DFT results

r2SCAN run on HfMnPt2 (#123) finished: CIELAB lightness L* = 77, a* (CIELAB colour) = 2, b* = 1, chroma (C*_ab) = 3